Calculated properties

Calculations on GaMn (R-3m, no. 166) (at 300 K) with r2SCAN yield a frequency at 50% cumulative lattice thermal conductivity of 46 cm⁻¹ and a frequency at 90% cumulative lattice thermal conductivity of 147 cm⁻¹.